Simulation summary

Sc3Mg2Ni3 (P6_3/mcm, no. 193) was studied in DFT-r2SCAN, where its distance between the nearest scandium and nickel atoms equals 2.65 angstrom and its smallest magnesium–magnesium separation d_min equals 2.69 angstrom.
Fe2TiO5 (C2/c, no. 15) was studied in r2SCAN+U, where its magnetic moment equals 0.0 μ_B/atom.
Within DFT-r2SCAN, SrCu2Al5 (Immm) is found to have a CIELAB lightness L* of 83, a redness (a*) of -3, a yellowness (b*) of -2 and a metric chroma C*ab of 4.
Within DFT-r2SCAN, Pd4S (P-42_1c, no. 114) is found to have a distance between the nearest palladium and sulfur atoms of 2.34 angstrom.